{"formula": "BaSr2MnSe4", "sg": "Cmcm", "xc": "r2SCAN+rVV10", "mean Bader basin volume (Ba) [Å³]": 29.0, "mean Bader basin volume (Sr) [Å³]": 19.1, "mean Bader basin volume (Mn) [Å³]": 14.8, "mean Bader basin volume (Se) [Å³]": 39.4}
{"formula": "Ti2IrZn", "sg": "#123", "xc": "r2SCAN", "mean Bader basin volume (Ti) [Å³]": 10.0, "mean Bader basin volume (Ir) [Å³]": 24.1, "mean Bader basin volume (Zn) [Å³]": 15.8}
{"formula": "NbMoB3", "sg": "#63", "xc": "r2SCAN", "mean Bader basin volume (Nb) [Å³]": 11.1, "mean Bader basin volume (Mo) [Å³]": 12.8, "mean Bader basin volume (B) [Å³]": 8.1}
{"formula": "TiCuGaAl", "sg": "#47", "xc": "r2SCAN", "mean Bader basin volume (Ti) [Å³]": 10.8, "mean Bader basin volume (Cu) [Å³]": 16.0, "mean Bader basin volume (Ga) [Å³]": 18.1, "mean Bader basin volume (Al) [Å³]": 12.2}